Calculated properties

1. gaseous Co(phen)(acac)2, from the crystal with space group Pbcn, 4 formula units per primitive cell: r²SCAN on an unrelaxed geometry taken from a crystal E(S = 1/2) − E(S = 3/2) 50 kJ mol⁻¹, E(S = 5/2) − E(S = 3/2) 175 kJ mol⁻¹